Task: estimate the r2SCAN with HSE06's edges result for TiNbC$_{2}$ (titanium niobium carbide) (space group R$\bar{3}$m).
Answer: Schottky barrier for electrons against GaN(10−10) by r2SCAN with HSE06's edges 1.28 eV and Schottky barrier for holes against GaN(10−10) by r2SCAN with HSE06's edges 1.92 eV